DFT results

mBEEF predicts that tetragonal ScHf<sub>5</sub>Si<sub>4</sub> (scandium hafnium silicide) (space group No. 83) has a density of states within about 0.4 eV of the Fermi energy of 0.690 states/eV per atom.
vdW-DF2 predicts that a neutral zirconium antisite on the niobium site in trigonal ZrTi<sub>4</sub>NbN<sub>6</sub> (zirconium titanium niobium nitride) (space group No. 156) (periodic cell with 48 atoms) (remark: doubtful: the cells may differ in a second way, such as a distortion that only some of them made, so their differences needn't come from the stated change) has a density of states within about 0.4 eV of the Fermi energy of 0.425 states/eV per atom.
r2SCAN meta-GGA gives monoclinic Sn<sub>6</sub>GeSi<sub>5</sub> (space group No. 6) a density of states within about 0.4 eV of the Fermi energy of 0.054 states/eV per atom.
DFT-LDA gives a substitutional cadmium impurity at the manganese site in Heusler MnCo<sub>2</sub>Ge (Cd doping level: 25%) a density of states within about 0.4 eV of the Fermi energy of 0.618 states/eV per atom, a degree of spin polarisation around E<sub>F</sub> of 23.19 %, a net spin magnetization integrated over the cell of 14.93 μ_B and a maximum site-projected spin moment of 2.749 μ_B.
MS1 predicts that a neutral iridium antisite on the gallium site (site 1 of 2) in tetragonal Mg-Sc-Ir-Ga compound MgScIr<sub>4</sub>Ga<sub>2</sub> (space group No. 123) (periodic cell with 32 atoms) has a density of states within about 0.4 eV of the Fermi energy of 0.361 states/eV per atom.
HSE06 hybrid DFT gives a substitutional gallium impurity at the indium site in trigonal Hf-Fe-In compound Hf<sub>3</sub>Fe<sub>2</sub>In<sub>3</sub> (space group No. 157) (1 of 9 replaced) a density of states within about 0.4 eV of the Fermi energy of 0.548 states/eV per atom.
r²SCAN+SOC predicts that a neutral phosphorus vacancy (site 1 of 7) in trigonal Ta<sub>3</sub>W<sub>2</sub>Mo<sub>2</sub>P<sub>7</sub> (tantalum tungsten molybdenum phosphide) (space group No. 156) (periodic cell with 42 atoms) has a density of states within about 0.4 eV of the Fermi energy of 0.405 states/eV per atom.
DFT-LDA gives rock-salt TaC a density of states within about 0.4 eV of the Fermi energy of 0.305 states/eV per atom.